Calculated properties

With r²SCAN+rVV10, we obtain for Ni2Ir (Immm) a volume per atom of 12 Å3/atom. With r²SCAN+U, we obtain for Ca12Fe8Zr8Si3CO48 (I-4) a volume per atom of 12 Å3/atom.